MoNb$_5$ in Cmmm by r2SCAN meta-GGA → mass density 8.830 g/cm^3, average nearest-neighbor distance ⟨d$_{NN}$⟩ 2.806 Å, lattice parameter a 4.623 Å, b-axis length 13.96 Å, unit-cell edge length c 3.265 Å, mean Nb–neighbor distance (12 nearest neighbors) 2.979 Å
Ru$_2$Mo$_2$W in Fmm2 by r2SCAN meta-GGA → mass density 12.65 g/cm^3, average nearest-neighbor distance ⟨d$_{NN}$⟩ 2.615 Å, mean Ru–neighbor distance (14 nearest neighbors) 2.902 Å
ordered K$_{1.5}$Na$_{0.5}$Te$_2$O$_5$ in Pm by r2SCAN meta-GGA → mass density 3.516 g/cm^3, average nearest-neighbor distance ⟨d$_{NN}$⟩ 2.010 Å, lattice parameter a 7.567 Å, b-axis length 5.774 Å, mean first-shell distance at the Te site 1.863 Å
Be4HgS5 in R3m by r2SCAN meta-GGA → mass density 4.034 g/cm^3, average nearest-neighbor distance ⟨d$_{NN}$⟩ 2.129 Å, lattice parameter a 3.548 Å, unit-cell edge length c 44.95 Å, mean distance between the beryllium site and the 4 closest atoms 2.141 Å
SnAuCu$_3$Sc in R3m by r2SCAN meta-GGA → mass density 9.533 g/cm^3, average nearest-neighbor distance ⟨d$_{NN}$⟩ 2.621 Å, lattice parameter a 4.941 Å, unit-cell edge length c 13.62 Å, mean Cu–neighbor distance (6 nearest neighbors) 2.541 Å, mean Au–neighbor distance (6 nearest neighbors) 2.682 Å
Ga$_3$PtSc$_3$Si$_2$ in P-62m by r2SCAN meta-GGA → mass density 6.492 g/cm^3, average nearest-neighbor distance ⟨d$_{NN}$⟩ 2.613 Å, lattice parameter a 6.602 Å, unit-cell edge length c 4.033 Å, mean distance between the platinum site and the 9 closest atoms 2.656 Å
PNO in P3$_2$ by r2SCAN meta-GGA → mass density 3.036 g/cm^3, average nearest-neighbor distance ⟨d$_{NN}$⟩ 1.563 Å, lattice parameter a 4.705 Å, unit-cell edge length c 5.219 Å, minimum nearest-neighbour distance for P 1.555 Å
Ca2AuO2I in R-3m by r2SCAN meta-GGA → mass density 5.591 g/cm^3, average nearest-neighbor distance ⟨d$_{NN}$⟩ 2.326 Å, lattice parameter a 3.884 Å, unit-cell edge length c 29.74 Å, mean distance between the iodine site and the 18 closest atoms 3.631 Å